Calculated properties

We ran r²SCAN on BaPt2As2 (I4/mmm) (remark: doubtful) and found that its ħω_p,c is 3.753 eV.

We ran GGA-PBEsol on PbZn4S2Se3 (R3m) and found that its electron effective mass is 0.94 m0.